DFT results

[PET-MAD-S 1.6 (machine-learned potential)] BaSrHgSn in #123, (1,1) superlattice: volume = 34.4 Å³ per atom